First-principles data

Formula & System & Functional & Remark & Result \\
\hline
clean Si(001)-2×1 & reaction Sn (adatom) + Si (top layer) → Sn (top layer) + Si (adatom) (an adatom's exchange into the top layer), 2.36 nm² cell & r2SCAN+rVV10 & not checked against measurements; a bare dimer is flat rather than buckled in some state & reaction energy 0.19 eV \\
isolated neutral Te–Te atom pair & lowest electronic state found, relative to the separated-atom limit & scalar-relativistic CCSD(T) & not checked against measurements & interaction potential at an internuclear distance of 0.9 Å 500.0 eV; interaction potential at an internuclear distance of 1 Å 318.6 eV; interaction potential at an internuclear distance of 1.1 Å 206.4 eV; interaction potential at an internuclear distance of 1.2 Å 136.6 eV; interaction potential at an internuclear distance of 1.3 Å 91.98 eV; interaction potential at an internuclear distance of 1.4 Å 62.44 eV \\
antipolar orthorhombic (Pbca) Hf0.5Zr0.5O2 with Ti on 6.25% of the cation sites & clamped to the polar phase's (111) plane at +1% biaxial strain, in its own lowest orientation, one quasi-random Hf15Zr15Ti2O64 cell & DFT (r2SCAN) & not checked against measurements & ΔE relative to the polar Pca2_1 film 2.0 meV per formula unit \\
gas-phase reaction GeH3(iPr) → GeH4 + propene & - & CCSD(T)//ωB97M-V & not checked against measurements & H_TS − H_reactants at 298 K, single step 404.8 kJ mol⁻¹ \\
gas-phase reaction e + CH₂FCH₂ → C₂H₄ + F⁺ + 2e & parent molecule: 2-fluoroethyl radical & B2GP-PLYP-D3(BJ)//ωB97X-D3(BJ) & not checked against measurements & 0 K thermochemical limit for the reaction 19.35 eV \\
gaseous SeH(OtBu) & name: (tert-butoxo)hydridoselenium & ωB97M-V//ωB97X-D3(BJ) & - & Se(4p) character of the hole left by vertical ionisation 85 %; O(2p) character of the hole left by vertical ionisation 8 %; RMS radius of the vertically ionized orbital 1.6 angstrom \\
gas-phase reaction [AlH2(SH)]2 → 2 AlH2(SH) & - & PBE0-D3(BJ) & not checked against measurements & reaction enthalpy for dissociation at 298 K 168.0 kJ mol⁻¹; ΔS of reaction at T = 298 K and p = 1 bar 183 J/(mol K) \\
wurtzite ZnO doped with 25% Cd on the cation sites & (0001) film, +3% epitaxial strain, one Zn₃₆Cd₁₂O₄₈ SQS supercell & r2SCAN+rVV10 & this method missed its lab check & high-frequency dielectric constant perpendicular to the c axis 5.07; out-of-plane optical dielectric constant (parallel to c) 4.93 \\
the gas-phase reaction RuF5 + H2 → RuHF4 + HF & - & ωB97M(2)//PBE0-D3(BJ) & not checked against measurements; oxidative addition wasn't searched & enthalpy of activation, ΔH‡, at T = 298 K for a single step, with separated reactants as the zero of enthalpy 48.1 kJ mol⁻¹ \\
Cu_Al substitution at the Σ3 (112)[11̄0] STGB in CsCl-type NiAl & with 1.24 solute atoms per square nanometre & DFT-PBEsol & not checked against measurements & energy of segregation from the same kind of site in bulk NiAl to the most stable site (negative if bound) -0.33 eV \\
reaction in which HF, acting with the H₃O⁺ cation, splits the Sn–O bond of Sn(OH)₃–OSi(OH)₃ (a cluster model of tin silicate) in water & 3 additional explicit water molecules, 1 M preassociated etchant, incoming ligand binds to the metal first & ωB97M-V/C-PCM//B3LYP-D4 & this method missed its lab check; in ωB97M-V/SMD it lies below a neighboring minimum, so is no barrier from that side; includes the metal's uptake of water; the metal may hold too few waters; forms with a further bridge, which can be much lower, were left out & relative Gibbs energy of TS2 (2 H transfers, 25 °C, separated reactants = 0) -75.5 kJ mol⁻¹ \\
initially bare TiN(100), after adsorbing 2.8 O per nm² & removal of one surface atom as TiO2(g), 0.71 nm² cell & r2SCAN+rVV10 & not checked against measurements; a rebuilt layer, which a real surface needn't reach; an upper bound & ΔE_removal at the most favorable site found, with any ligands drawn from the surface 6.68 eV \\